Formula  Symmetry  Theory  Remark  Result  experiment
Ba2PaN2  #164  vdW-DF-cx  -  formation energy from the elements -1.12 eV/atom  -
Fe3Rh  #166  r2SCAN  -  formation energy from the elements -0.10 eV/atom  -
NdCrOS  #166  r2SCANh  4f levels left out  computed E_gap 1.16 eV  -
Np3Co2Si4  C2/m  r2SCAN  -  crystallographic density D_x 9.68 g/cc; energy above the lowest-energy combination of other phases 15 meV/atom; atomization energy per atom 5.16 eV/atom; D(E_F) 0.55 per eV per atom  -
Ta3WC2  #156  r2SCAN  -  total magnetic moment per atom 0.00 Bohr magnetons per atom  -
Li3LuO3  R-3  HSEsol  -  computed E_gap 6.29 eV  -
CuZnAs  P4/nmm  PBE  -  total magnetic moment per atom 0.00 Bohr magnetons per atom  -
AlPO4  C222  r2SCAN, of the electrons alone, at long wavelengths  -  n 1.300; Δn 0.015  AlPO4 (berlinite, P3121): refractive index = 1.524 (mean of ordinary and extraordinary indices, wavelength not clearly stated)